Within PBEsol, S substituting on the Mo site at the (211) twin interface in C11b-type MoSi₂ (one solute per 0.85 nm² of boundary area) (remark: not checked against measurements; the solute relaxes over 1 Å off that site) is found to have an E_seg at the most stable segregation site, relative to a substitutional site in bulk MoSi₂ (negative if bound) of -2.17 eV.